Calculated properties

Task: estimate the r²SCAN+U result for tetragonal Sr2CoGeO6 [I4/mmm].
Answer: E_f -2.18 eV per atom

Q: What does HSE06 give for PtTi8Ge16O47 [P1]?
A: The magnetization M is 0.00 μ_B/atom.

Q: What does r2SCAN give for TiTcSb [F-43m]?
A: The magnetization M is 0.42 μ_B/atom.

Q: What does r²SCAN+D4 give for trigonal Nb2S5 [P321]?
A: The E_f is -0.71 eV per atom.